DFT results

[PBEsol] ZrCoCu2 [Fmmm, #69]: V/N = 13.2 Å^3/atom